Sn₂BaO₃ (Imma, orthorhombic), (001) slab, 5.1 Å film by r²SCAN → surface energy σ 0.30 J m-2
VTiZr₂N₄ (R3m, rhombohedral), (112̄0) slab, 6.2 Å film by HSE03 (remark: doubtful: it includes the strain energy of another functional's geometry) → surface energy σ 2.46 J m-2
SnGe₃Se₃Te (Cm, monoclinic), (010) slab, 10.1 Å film by rSCAN (remark: doubtful: it includes the strain energy of another functional's geometry) → surface energy σ 0.29 J m-2
IrB₃ (P6̄m2, hexagonal), (112̄0) slab, 4.4 Å film by SG4 → surface energy σ 2.47 J m-2